Calculated properties

compound  system  method  remark  harmonic wavenumber (intensity-weighted mean) [cm-1]
OH-terminated α-cristobalite SiO2(101) with 4.9 single Si-OH groups per nm²  band of the bend of OH bonded to Si (mixed with the Si-O stretch of OH bonded to Si; motion of the slab's own bonds; the higher in wavenumber of 2 such; 2 modes per cell) at the reacting site before the step O-SiMe3* + HfCl4 → O-HfCl3* + SiMe3Cl (earlier: SiMe3(NMe2) binds at O-H and loses NMe2 as HNMe2), 1.6 nm² cell  rev-vdW-DF2  such values missed their lab check in r2SCAN+rVV10  965